Simulation summary

r²SCAN gives fluorite-type CoSi2 in Fm-3m (-1% uniaxial strain along [110]) (remark: without LO-TO splitting) a top optical phonon of 353 cm-1.
PBEsol gives chalcopyrite AIS in #122 (remark: without LO-TO splitting) a top optical phonon of 311 cm-1.
r²SCAN predicts that HfTiCN in P4/mmm (remark: without LO-TO splitting) has a top optical phonon of 638 cm-1.
PBE gives delta′-niobium mononitride in #194 ((0001) plane strained biaxially by -2%) (remark: without LO-TO splitting) a top optical phonon of 654 cm-1.